First-principles data

1. dissociative ionization of gaseous SiH2(NH2)2 by electron impact to give SiH2(NH2) + NH2⁺ + 2 e⁻: r2SCAN-D4//ωB97X-D3(BJ) (remark: not checked against measurements) thermochemical threshold E_th(0 K) 15.33 eV
2. the gas-phase dissociative ionization e⁻ + BHF → BH + F⁺ + 2 e⁻: PBE0-D3(BJ)//ωB97X-D3(BJ) (remark: not checked against measurements) thermochemical threshold E_th(0 K) 23.99 eV
3. gas-phase dissociative electron attachment e⁻ + GeH(vinyl) → Ge(vinyl)⁻ + H: CCSD(T)//ωB97X-D3(BJ) (remark: not checked against measurements) thermochemical threshold E_th(0 K) 1.88 eV
4. gas-phase dissociative ionization e⁻ + GeHMe3 → GeMe3 + H⁺ + 2 e⁻: PBE0-D3(BJ)//ωB97X-D3(BJ) (remark: not checked against measurements) thermochemical threshold E_th(0 K) 17.13 eV